| Compound | Symmetry | Case | Theory | Remark | Result |
|---|---|---|---|---|---|
| RuCp2 adsorbed on Ge(111), with one Cl on each top Ge atom | - | coverage 0.80 per nm², intact | r2SCAN+rVV10 | the gap nearly closes, so it's sensitive to the cell and method | substrate deformation energy E<sub>def</sub>,sub 0.00 eV; adsorbate preparation energy 0.01 eV; adsorbate-surface interaction energy relative to the deformed fragments -0.49 eV; ΔE<sub>c</sub>,nl on adsorption (nonlocal dispersion term) -0.34 eV |
| α-quartz SiO<sub>2</sub> | P3<sub>2</sub>21 | Sn substitutional on Si adjacent to a B substitutional on Si, lowest-energy structure taken separately for each charge | DFT-r2SCAN | not checked against measurements | trace of the relaxation volume tensor for q = -1, E<sub>F</sub> at the VBM 0.0 Å^3; relaxation volume in charge state -1 with the Fermi level at the conduction band minimum -14.9 Å^3; gradient of formation energy against tensile biaxial strain, (001) plane, charge -1, p-type limit (E<sub>F</sub> at VBM) -15 meV/%; dE_f/dε for uniaxial stress ∥ [100] (ε > 0 in tension, q = -1, E<sub>F</sub> = E<sub>VBM</sub>, min. over orientations) -32 meV/%; maximum strain derivative of the defect formation energy over orientations, uniaxial tension along [100], charge state -1, Fermi level at the VBM 37 meV/% |
| alpha-Al<sub>2</sub>O<sub>3</sub> | R-3c | Ni interstitial, charge -1, spin 1/2, about C1 symmetry, nucleus: Ni with 3 O at 1.97 to 2.22 Å and 4 Al at 2.18 to 2.28 Å, part of the defect and with the most spin | DD-PBE0 on HSE06 geometries | transition-metal guests' couplings missed their lab check; this charge is never the stable one | b(⁶¹Ni) (A∥ = a<sub>iso</sub> + 2b) -17.9 MHz |
| amorphous In-Ga-O with In:Ga = 1:2 | - | In atom (with a share of the trapped electrons; neighbours O at 2.09, 2.18, 2.19 and 2.33 Å; nearest metal Ga at 2.96 Å; 1.95 Å from the defect) at an O vacancy (charge 0; the missing O was bonded to 3 In and 1 Ga; nearest metals Ga at 1.8 Å, In at 2.0 Å, In at 2.0 Å, In at 2.8 Å and In at 3.6 Å) | LAK on r2SCAN geometries | such values missed their lab check, which had only other elements; a learned potential made the glass | ¹¹⁵In quadrupole coupling C_Q (eQV_zz/h) 201 MHz; EFG asymmetry parameter η 0.89 |
| ordered Hf<sub>0.5</sub>Zr<sub>0.5</sub>O<sub>2</sub> | Pc | H interstitial adjacent to a W substitutional on Hf, N↑ − N↓ equivalent to 1 μB at q = 0 and 2 μB at q = -1, higher-lying local minimum at q = 0 | HISS | such values missed their lab check | lattice relaxation energy in charge state 0, starting from the relaxed structure of charge state -1 1.16 eV; Huang–Rhys factor on the q = 0 potential energy surface, starting from the q = -1 structure 24; ħΩ (charge 0, 0/-1 configuration coordinate) 43 meV; lattice relaxation energy in charge state -1, starting from the relaxed structure of charge state 0 1.20 eV; Huang–Rhys factor on the q = -1 potential energy surface, starting from the q = 0 structure 26; ħΩ (charge -1, 0/-1 configuration coordinate) 41 meV |
| edge-site SiH<sub>2</sub>-Si bond of a Si10 cluster model of H-terminated Si(100), oxidized in water by a H<sub>2</sub>O<sub>2</sub> + HF mixture | - | 1 mol dm⁻³ preassociated etchant, 3 further water molecules treated explicitly, oxidation in one elementary step | LC-ωPBE-D3(BJ)/SMD//B3LYP-D4 | this method missed its lab check | relative Gibbs energy of the pre-reactive complex (25 °C, separated reactants as zero) 25.5 kJ/mol; relative Gibbs energy of the TS referenced to separated reactants (2 Si-O bonds formed, Si-Si bond broken, O-O bond broken, 4 H transferred, 25 °C) 142.2 kJ/mol; ΔG of the product complex vs. separated reactants (25 °C) -436.4 kJ/mol |
| ZrN | Fm-3m | Br at a vacancy trap on the Zr sublattice | r2SCAN+rVV10 on rescaled r2SCAN geometries | not checked against measurements; the small cell strains the interstitial, raising its energy | log10 of the vacancy-to-host-atom ratio at which half of the bromine is trapped at 100 °C -64.5; log10 of the vacancy-to-host-atom ratio at which half of the bromine is trapped at 400 °C -36.0; log10 of the vacancy-to-host-atom ratio at which half of the bromine is trapped at 800 °C -22.8 |
| 3C-SiC | - | Ga substitutional on Si, 3C polytype, charge 0, spin 1/2, about C3v symmetry, nucleus: Si with 4 C at 1.88 to 1.89 Å, 3.47 Å from the atom with the most spin, mean of 3 alike | PBEsol on HSE06 geometries | - | site spin magnetisation (Voronoi-cell integration) 0.001 electrons |
| amorphous In-Zn oxide (In:Zn = 1:2) | - | O atom (bonded to 4 In; 2.75 Å from the defect) at interstitial H (charge -1; as a hydroxyl; nearest metals Zn at 2.3 Å, Zn at 2.5 Å, In at 2.6 Å, In at 2.6 Å and In at 2.8 Å) | HSE06 on r2SCAN geometries | such values missed their lab check; a learned potential made the glass; it may ionize in a larger cell; metals trap two of the electrons, and in HSE06 such forms are almost never as stable as charge +1; includes a lasting rearrangement of the glass; the sign means little, as η is near 1 | C_Q(¹⁷O) -1.27 MHz |
| Si_Ga point defect close to the interface of amorphous Al<sub>2</sub>O<sub>3</sub> on amorphous InGaZnO<sub>4</sub> | - | 5-coordinated site (all O) in amorphous InGaZnO<sub>4</sub>, 0.3 Å away from interface 2 | HISS | one site in one model; involves a charge at which the stack's own anions bond to each other; not converged with the cell's size; an unsure charge correction; the same calculation in HSE06 missed its lab check | U_eff (q = +2) -0.77 eV |
| amorphous In-Ga-Zn oxide (In:Ga:Zn = 3:2:1) | - | O atom (bonded to 2 In, 1 Ga and 1 Zn; 3.24 Å from the defect) at an O vacancy (charge 0; the missing O was bonded to 1 In and 2 Ga; nearest metals Ga at 1.5 Å, Ga at 1.7 Å, In at 2.7 Å, Ga at 3.3 Å and Zn at 3.6 Å) | DFT-r2SCAN | not checked against measurements; a learned potential made the glass; with the core hole its sign may differ | initial-state O 1s binding energy relative to the average for oxygen in the defect-free film -0.18 eV; initial-state O 1s core-level shift (CLS) from the same atom's binding energy in the pristine structure -0.14 eV |
| the aqueous cleavage of the Ti-O bond of Ti(OH)2F-OTi(OH)3 (a cluster model of TiO2) by HF2⁻ | - | 3 further explicit waters, etchant at 1 mol/L, a path on which the metal first binds the new group | ωB97M-V/C-PCM//B3LYP-D4 | this method missed its lab check; the metal has fewer neighbors than in many solids, so may react far more easily than its film; the metal may hold too few waters; ωB97M-V's barriers on metals are below measured ones; forms with a further bridge, which can be much lower, were left out | log10 of the per-bond transition state theory rate in s⁻¹ at 25 °C in 1 M etchant 1.3 |